formula & case & theory & remark & result \\
\hline
Si-rich a-SiN:H with 13 at.% H (Si$_{52}$N$_{56}$H$_{16}$ model) & one NH3 molecule, at one cell's bottleneck, in a ring of 10 Si and 6 N atoms, centred 1.33 Å from the nearest atom of the undisturbed glass, closest contact H to H 1.65 Å, at the transition state & r2SCAN+rVV10 & the glass is a bond-switching model; for the intact gas, which may also react with the glass; a lower path may be missing & q$_{Bader}$(molecule) -0.03 e; longest intramolecular bond length 1.021 angstrom; largest shift in position of a host atom 1.02 angstrom; strain energy of the glass network 1.19 eV \\
hydroxyl-covered monoclinic HfO$_2$($\bar{1}$11) with OH densities of 2.3 nm⁻² (terminal) and 2.3 nm⁻² (bridging) & intact adsorbed ZnMe2, at a coverage of 0.76/nm² & r2SCAN on r2SCAN+rVV10 geometries & - & change in the vacuum energy level from the adsorbate-free to the adsorbate-covered surface -0.13 eV \\
amorphous In-Ga-O with In:Ga = 1:5 & Ga atom (bonded to 5 O; 3.76 Å from the defect) at an O vacancy with one H 2.9 Å away (charge -1; as H on metal; the missing O was bonded to 4 Ga; the metals nearest to the vacant site are Ga at 1.4 Å, Ga at 1.5 Å, Ga at 2.4 Å, Ga at 3.5 Å and Ga at 3.8 Å) & LAK on r2SCAN geometries & such values missed their lab check; a learned potential made the glass; metals trap two of the electrons, and in HSE06 such forms are almost never as stable as charge +1 & ⁷¹Ga NMR quadrupolar coupling parameter C_Q -25.3 MHz \\
Si dangling bond back-bonded to three Si atoms near the HfSiO$_4$/Si(001) interface & 0.6 Å into the Si from interface 1, the upper (001) face of Si against HfSiO4, total charge 0, reaction: Si• + HCl → Si-Cl + H & r2SCAN+rVV10 & one path at one site in one model; not checked against measurements & ΔE$_{rxn}$ (separated reactants → separated products) 0.84 eV \\
bare r-TiO$_2$(110) (r = rutile) & etch step *TiCl + HCl(g) → *TiCl-Cl + H (on 1 O) (HCl splitting its H-Cl bond; once the site has reacted with 1 HCl), cell area 1.15 nm² & HSE06-D3(BJ)//r2SCAN+rVV10 & not checked against measurements; other bonds change too; sensitive to the slab's thickness & ΔE from the separated reactants to the product -1.34 eV \\
Ga DB backed by three As atoms near the In$_{0.5}$Ga$_{0.5}$As(110)/Al$_2$O$_3$ interface & 1.2 Å into the In0.5Ga0.5As from interface 1, the upper (110) face of In0.5Ga0.5As against Al2O3, total charge 0, reaction: Ga• + H2 → Ga-H + H & r2SCAN+rVV10 & one path at one site in one model; not checked against measurements & ΔE$_{rxn}$ (separated reactants → separated products) 1.66 eV \\
interfacial Si dangling bond with two Si and one Ge neighbours at HfO$_2$/SiO$_2$ on Si$_{0.75}$Ge$_{0.25}$(001) coherently strained to Si & 0.4 Å into the Si0.75Ge0.25 from interface 1, the upper (001) face of Si0.75Ge0.25 against SiO2, total charge 0, reaction: Si-H + H′2 → Si-H′ + HH′ & HISS + transition-state theory with a kT/h prefactor & one path at one site in one model; more than one step, with one saddle converged; the same calculation in HSE06 missed its lab check & log10 of the ZPE-corrected forward rate constant in s⁻¹ at 125 °C -25.2; log10 of the ZPE-corrected forward rate constant in s⁻¹ at 400 °C -9.4; log10 k_−1 (k_−1 in s⁻¹, reverse step, ZPE-corrected) at 125 °C -21.2; log10 k_−1 (k_−1 in s⁻¹, reverse step, ZPE-corrected) at 400 °C -7.1 \\
6-layer stack of BN in Ab Bc Ab Bc Ca Bc stacking & stacking sequence read from the bottom up, capital letters denote anions & DFT-LDA & not checked against measurements & ⟨φ⟩_2 − ⟨φ⟩_1 (layer averages of the electrostatic potential at the atoms, numbered from the lowest layer) 157.6 mV; ⟨φ⟩_3 − ⟨φ⟩_2 (layer averages of the electrostatic potential at the atoms, numbered from the lowest layer) -136.8 mV; ⟨φ⟩_4 − ⟨φ⟩_3 (layer averages of the electrostatic potential at the atoms, numbered from the lowest layer) 142.6 mV; ⟨φ⟩_5 − ⟨φ⟩_4 (layer averages of the electrostatic potential at the atoms, numbered from the lowest layer) 141.7 mV; ⟨φ⟩_6 − ⟨φ⟩_5 (layer averages of the electrostatic potential at the atoms, numbered from the lowest layer) -157.6 mV \\